Calculations on the (10-10) surface of Mg6S3Te2Se (P31m, trigonal) (12.8 Å thick film) with DFT (PBE) yield an average nearest-neighbour interatomic distance of 2.500 Å, a film thickness (nucleus to nucleus) of 11.72 Å and a closest atom–atom distance of 2.375 Å.
With DFT (PBEsol), we obtain for the (110) surface of TiRu2Al (P4/mmm, tetragonal) (10.7 Å thick film) an average nearest-neighbour interatomic distance of 2.570 Å, a film thickness (nucleus to nucleus) of 8.556 Å and a closest atom–atom distance of 2.538 Å.
Calculations on a (001)-oriented film of CoAl2 (≈8 Å thick, Al → Ti substitution at the outermost Al sites) with DFT (PBEsol) yield an average nearest-neighbour interatomic distance of 2.506 Å, a z_max − z_min of the atomic positions of 7.131 Å and a nearest-neighbour distance from a substitution site to the rest of the slab of 2.589 Å.
Calculations on a freestanding sheet of BiSbTe3 (R3m, rhombohedral) (2L) with PBE+D3(BJ) yield an average nearest-neighbour interatomic distance of 3.057 Å, a z_max − z_min of the atomic positions of 17.57 Å and a mean interlayer distance of 10.10 Å.